{"compound": "GaAs", "system": "vacancy on the Ga sublattice, charge -1, spin 1, about C3v symmetry, nucleus: As with 4 Ga at 2.45 to 2.47 Å, 4.12 Å from the atom with the most spin, mean of 3 alike", "method": "PBEsol on HSE06 geometries", "remark": "probably depends on the cell's size", "arsenic-75 quadrupolar coupling constant CQ [MHz]": 8.64, "net unpaired spin inside the atomic Voronoi polyhedron [electrons]": 0.029}